Calculated properties

ordered W0.5Mo0.5Cr in Fm-3m, no. 225; r2SCAN meta-GGA; formation energy 0.17 eV per atom
gold bismuth antimonide Au5Bi2Sb2 in C2/m, no. 12; r2SCAN+rVV10; formation energy 0.07 eV per atom
intermetallic Sc6Pd5Ga in Cmmm, no. 65; r2SCAN meta-GGA; formation energy -0.86 eV per atom
calcium tin sulfide Ca2SnS4 in Ama2, no. 40; r2SCAN+rVV10; formation energy -1.56 eV per atom